Computed values

crystal; symmetry; case; functional; result
ordered In0.75Ga0.25P0.25As0.75; Amm2, no. 38; -; PBEsol; lowest zone-center optical phonon frequency (negative if imaginary) 38.36 cm^-1
Sc2GeO; P6_3/mmc, no. 194; -; PBEsol; "lowest zone-center optical phonon frequency (negative if imaginary) 85.79 cm^-1; ab-plane electron-phonon resistivity at 300 K 30.77 μΩ·cm; phonon-induced electrical resistivity in the c direction at 300 K 48.38 μΩ·cm; total EPC strength λ 0.586; electron MFP at 300 K 3.967 nm"
Pt5Mg; P4/mmm, no. 123; on the lattice of Pt5Ag; HSE12; lowest zone-center optical phonon frequency (negative if imaginary) 45.51 cm^-1
ordered Cs0.5Rb0.5LaO2; P-6m2, no. 187; -; PET-OMat-S+D3(BJ) (machine-learned potential); "lowest zone-center optical phonon frequency (negative if imaginary) 35.11 cm^-1; orientation-averaged phonon thermal conductivity at 300 K 3.913 W m⁻¹ K⁻¹; 300 K lattice thermal conductivity (LTC) transverse to the c axis 4.983 W m⁻¹ K⁻¹; lattice thermal conductivity κL along c at 300 K 1.772 W m⁻¹ K⁻¹; average κL at 300 K (isotopically pure) 3.922 W m⁻¹ K⁻¹"
MoSi2-type Ti2Pd; -; +1.5% biaxial strain in the (110) plane; PBEsol; lowest zone-center optical phonon frequency (negative if imaginary) 144.7 cm^-1
Li3MoO3F3; R3, no. 146; -2% biaxial strain in the (0001) plane; r2SCAN; "lowest zone-center optical phonon frequency (negative if imaginary) 168.8 cm^-1; orientationally averaged electronic relative permittivity εr,∞ 2.892; orientationally averaged refractive index in the long-wavelength limit 1.701; double refraction (ne − no) -0.139"
ordered SnP0.5As0.5; R3m, no. 160; -; PBEsol; lowest zone-center optical phonon frequency (negative if imaginary) 38.98 cm^-1
AuAsTe4; C2/m; at 6 GPa; PET-OMat-S (machine-learned potential); lowest zone-center optical phonon frequency (negative if imaginary) 45.58 cm^-1
MgV2Te4; C2/m, no. 12; -; r2SCAN; lowest zone-center optical phonon frequency (negative if imaginary) 80.64 cm^-1
Ga3AlN3As; Pm; +2.4% biaxial strain in the (001) plane; PBEsol; lowest zone-center optical phonon frequency (negative if imaginary) 66.26 cm^-1
HfNb4; C2/m, no. 12; -; MACE-MPA-0 (machine-learned potential); lowest zone-center optical phonon frequency (negative if imaginary) 64.89 cm^-1
MgLa2Y; P4mm, no. 99; +1.6% biaxial strain in the (001) plane, other dimensions held; PBEsol; lowest zone-center optical phonon frequency (negative if imaginary) 66.03 cm^-1